Calculated properties

An Ir substitutional on Co (site 1 of 2) in C14 NbCo2 [P6_3/mmc, No. 194] (1 in 24) was studied in DFT-r2SCAN, where its substitutional energy equals -0.63 eV.
Within sX-LDA, the (010) surface of KSnH [P21/m] (13.7 Å film) (remark: doubtful: it includes the strain energy of another functional's geometry) is found to have a surface energy γ of 0.48 J/m^2.
Within r²SCAN+D3(BJ), a sheet of Nb2Mo2S3Se5 [Cm] (1 layer) (remark: doubtful) is found to have an electron affinity of 5.71 eV.
monoclinic CdGePAs [Cc, No. 9] was studied in SevenNet-0 (machine-learned potential), where its Voigt–Reuss–Hill shear modulus equals 16.95 GPa, its aggregate Young's modulus Y (VRH) equals 46.18 GPa, its Poisson's ratio (Hill) equals 0.362, its polycrystalline longitudinal elastic wave velocity vl equals 4.007 km/s, its transverse wave speed cT in a polycrystalline solid equals 1.861 km/s and its Debye temperature derived from elastic moduli equals 214.3 K.